First-principles data

We ran DFT (PBEsol) on CsCr5Se8 (C2/m, monoclinic) (remark: doubtful: it relaxed to a cell whose proportions differ from the given one's by over 8%) and found that its largest on-site spin moment is 2.959 Bohr magnetons.
When a (110)-oriented surface of BaGaTaO5 (C2/c, monoclinic) (thickness t = 10.7 Å) is calculated with HSE12, the theoretical band gap is 5.69 eV.
We ran WC on an In-on-Cd substitution (In_Cd) in MgCdZn4S6 (R3m, rhombohedral) (substitution level 1/4) (remark: doubtful: the moment doesn't fit the electron count, so bands are partly filled on this k-mesh) and found that its cell spin magnetic moment is 0.770 Bohr magnetons and its largest on-site spin moment is 0.243 Bohr magnetons.
When a (100)-oriented surface of AgVF6 (C2/m, monoclinic) (thickness t = 3.9 Å) is calculated with MS1 (remark: doubtful: it includes the strain energy of another functional's geometry), the surface energy σ is 0.09 J/m².
We ran DFT (PBEsol) on a Se-on-P substitution (Se_P) (next to 4 In) in In2AlN2P (Pm, monoclinic) (substitution level 1/4) and found that its substitution energy E_sub is -0.11 eV.
When a Pb-on-Al substitution (Pb_Al) in a sheet of AlCl3 (substitution level 1/8) is calculated with DFT (PBEsol), the EA is 6.59 eV.
When La4InGa3 (R-3m, rhombohedral) is calculated with PET-MAD-S 1.6 (machine-learned potential), the shear modulus (VRH average) is 10.99 GPa, the polycrystalline Young's modulus (Hill) is 30.63 GPa, the elastic stiffness constant C11 is 75.31 GPa, the elastic stiffness constant C12 is 43.36 GPa, the elastic stiffness constant C13 is 23.59 GPa and the elastic stiffness constant C33 is 99.95 GPa.
We ran PET-OMat-S (machine-learned potential) on WRh3Al2 (P4/mmm) and found that its formation energy from the elements is -0.75 eV/atom.